Computed values

ScSbO4 (No. 109) by r²SCAN => net spin moment 0.0 μB per atom
GeTcO3 (No. 148) by r²SCAN => net spin moment 0.0 μB per atom
CdZnSn2Sb4 (P3m1) by r2SCAN+rVV10 => volume per atom 27 Å³ per atom
Fe5GeSi4 (R-3m) by r2SCAN, under hydrostatic pressure => B (hydrostatic compression) 188 GPa
Ti2MnIr (P4/mmm) by r²SCAN => bulk modulus B 226 GPa
MnScTiO5 (P4mm) by r2SCAN+U (remark: the magnetic order is undecided) => net spin moment 0.5 μB per atom
MnTcO3 (Pnma) by r²SCAN => bulk modulus B 202 GPa
NbSiSe3 (No. 148) by r2SCAN+rVV10 => highest magnetic moment on any atom 1.04 μB, saturation magnetization 0.00 T, FM stabilisation energy against the most favourable competing order -61 meV per magnetic atom
Al2Ru3Cr (No. 164), (10-12)-oriented surface by r²SCAN => vacuum work function 4.8 eV
SiP2N4S (P3) by r2SCAN+rVV10 => net spin moment 0.0 μB per atom
RuAl2O5 (No. 14) by r²SCAN => E_form -2.5 eV atom⁻¹
Mo3Sc2Si4 (No. 62) by r²SCAN => net spin moment 0.0 μB per atom
Rb2NaScBr6 (Fm-3m) by r2SCAN+rVV10 => bulk modulus B 22 GPa
WIr3Si4 (Pm) by r²SCAN => volume per atom 14 Å³ per atom
Mn12V8C5 (No. 47) by r²SCAN => calculated bandgap 0.0 eV
Pd13Co2Ti2Hf3 (No. 12) by r²SCAN => E_form -0.7 eV atom⁻¹
Zn3Cr3C (No. 227) by r²SCAN => shear modulus μ 97 GPa, tensile modulus 236 GPa
phosphorus(V) oxide (No. 62), (100)-oriented surface by r2SCAN+rVV10 => surface energy γ 0.1 J m⁻²
Hf2MnCaSe6 (No. 162) by r²SCAN => E_form -1.5 eV atom⁻¹
LiGe2P3 (Cmc21) by HSE06 => calculated direct band gap 2.13 eV, volumetric mass density 3.32 g/cc, formation energy with respect to competing phases 36 meV atom⁻¹
Co4Mn2SiP (No. 123), (112)-oriented surface by r²SCAN => surface energy γ 2.1 J m⁻²
CuLiO2 (No. 227) by r2SCAN+U => bulk modulus B 139 GPa
CdTiRbAs2 (No. 119) by r²SCAN (remark: the magnetic order is undecided) => net spin moment 0.2 μB per atom
B2SeS2 (I-4) by r2SCAN+rVV10 => E_form -0.4 eV atom⁻¹